Calculated properties

derived from AMSET without the carriers' screening of phonons (r²SCAN's bands fitted to HSE06's, with spin-orbit coupling), and from the phonons' Boltzmann equation (r²SCAN) predicts that Bi3S6Sc [#148] has a peak p-type ZT at 900 K with the lattice thermal conductivity scaled from 300 K of 0.533.

derived from AMSET without the carriers' screening of phonons (r²SCAN's bands fitted to HSE06's, with spin-orbit coupling), and from the phonons' Boltzmann equation (r²SCAN) gives Mg2Te3Zn [#9] a peak p-type ZT at 900 K with the lattice thermal conductivity scaled from 300 K of 0.297.

derived from AMSET without the carriers' screening of phonons (r²SCAN's bands fitted to HSE06's, with spin-orbit coupling), and from the phonons' Boltzmann equation (r²SCAN+rVV10) gives wurtzite MgSe [#186] a peak p-type ZT at 900 K with the lattice thermal conductivity scaled from 300 K of 0.099.

derived from AMSET without the carriers' screening of phonons (r²SCAN's bands fitted to HSE06's, with spin-orbit coupling), and from the phonons' Boltzmann equation (r²SCAN+U) predicts that O4SnTi [#113] (temperature: 300) has a peak p-type ZT at 900 K with the lattice thermal conductivity scaled from 300 K of 0.0437.

derived from AMSET without the carriers' screening of phonons (r²SCAN's bands fitted to HSE06's, with spin-orbit coupling), and from the phonons' Boltzmann equation (r²SCAN+rVV10) predicts that GeSe2 [#43] has a peak p-type ZT at 900 K with the lattice thermal conductivity scaled from 300 K of 0.73.

derived from AMSET without the carriers' screening of phonons (r²SCAN's bands fitted to HSE06's, with spin-orbit coupling), and from the phonons' Boltzmann equation (r²SCAN+rVV10) predicts that MgP2Sn [#122] has a peak p-type ZT at 900 K with the lattice thermal conductivity scaled from 300 K of 0.413.

derived from AMSET without the carriers' screening of phonons (r²SCAN's bands fitted to HSE06's, with spin-orbit coupling), and from the phonons' Boltzmann equation (r²SCAN+U) predicts that pseudobrookite-type O5Sc2Ti (temperature: 900, bands: hse06, carriers: holes, doping: 19) has a peak p-type ZT at 900 K with the lattice thermal conductivity scaled from 300 K of 0.080.

derived from AMSET without the carriers' screening of phonons (r²SCAN's bands fitted to HSE06's, with spin-orbit coupling), and from the phonons' Boltzmann equation (r²SCAN+rVV10) gives chalcopyrite-type P2SnZn a peak p-type ZT at 900 K with the lattice thermal conductivity scaled from 300 K of 0.426.

derived from AMSET without the carriers' screening of phonons (r²SCAN's bands fitted to HSE06's, with spin-orbit coupling), and from the phonons' Boltzmann equation (r²SCAN) predicts that ordered Mg0.75Cd0.25S [#31] (temperature: 300) has a peak p-type ZT at 900 K with the lattice thermal conductivity scaled from 300 K of 0.129.

derived from AMSET without the carriers' screening of phonons (r²SCAN's bands fitted to HSE06's, with spin-orbit coupling), and from the phonons' Boltzmann equation (r²SCAN) predicts that GaO6Sc3 [#148] has a peak p-type ZT at 900 K with the lattice thermal conductivity scaled from 300 K of 0.057.

derived from AMSET without the carriers' screening of phonons (r²SCAN's bands fitted to HSE06's, with spin-orbit coupling), and from the phonons' Boltzmann equation (r²SCAN+rVV10) gives In2O5P [#2] a peak p-type ZT at 900 K with the lattice thermal conductivity scaled from 300 K of 0.062.

derived from AMSET without the carriers' screening of phonons (r²SCAN's bands fitted to HSE06's, with spin-orbit coupling), and from the phonons' Boltzmann equation (r²SCAN+rVV10) gives MgSSeZn [#156] a peak p-type ZT at 900 K with the lattice thermal conductivity scaled from 300 K of 0.127.

derived from AMSET without the carriers' screening of phonons (r²SCAN's bands fitted to HSE06's, with spin-orbit coupling), and from the phonons' Boltzmann equation (r²SCAN) gives CuIn2LiSe4 [#82] a peak p-type ZT at 900 K with the lattice thermal conductivity scaled from 300 K of 0.682.